crystal & symmetry & functional & remark & Seebeck coefficient along the maximum-conductivity direction at zero doping and T = 600 K [uV/K] & Seebeck coefficient along the maximum-conductivity direction at zero doping and T = 900 K [uV/K] & Seebeck coefficient S of the undoped material at 600 K along the axis of second-highest conductivity [uV/K] & Seebeck coefficient S of the undoped material at 900 K along the axis of second-highest conductivity [uV/K] & undoped Seebeck coefficient along the third-best conducting direction at 600 K [uV/K] & undoped Seebeck coefficient along the third-best conducting direction at 900 K [uV/K] \\
\hline
Cd$_2$Sn$_2$AsP$_3$ & C2 & r2SCAN + SOC & The undoped crystal's own electrons and holes change the coefficient by 10 μV/K or more up to 10¹⁸ per cm³ at 900 K, and the second set's often at heavier doping and lower temperature too. Those values hang on the gap, and on giving electrons and holes the same relaxation time. r2SCAN usually makes a gap too narrow. HSE06 gives these bands a gap of 0.99 eV & -363 & -228 & -369 & -229 & -373 & -229 \\